## Ba3ZrTi2O9 in Amm2, +2% biaxial strain in the (001) plane
rigid-ion Morse (force field) results
remark: doubtful
volume: 13.8 A^3/atom

## WMoTe4 in P21/m, +2.4% biaxial strain in the (001) plane
rVV10 results
volume: 27.4 A^3/atom

## half-Heusler ZrCoAs
WC results
volume: 16.1 A^3/atom

## Mg3SSe2 in P3m1
DFT (PBEsol) results
volume: 24.9 A^3/atom

## Ti2CoCu in P4/mmm, +2% uniaxial strain along [100]
DFT (PBEsol) results
volume: 13.3 A^3/atom

## SrAl2HfO6 in Imm2, +1.6% biaxial strain in the (001) plane
DFT (PBE) results
volume: 10.8 A^3/atom

## CoVO3F2 in Cmcm
PBE+U results
volume: 13.0 A^3/atom

## Er2Ni3Sn5 in Ibam
DFT (PBE) results
volume: 20.6 A^3/atom

## CGeSi14 in P-4m2
DFT (r2SCAN) results
volume: 18.7 A^3/atom

## Pd6GeSi2 in P-6, at 9 GPa
PW91 results
volume: 14.1 A^3/atom

## Al5GaP6 in P31m
GFN1-xTB (tight binding) results
volume: 21.6 A^3/atom

## MgCdHg3ZnTe6 in P1
DFT (LDA) results
volume: 32.1 A^3/atom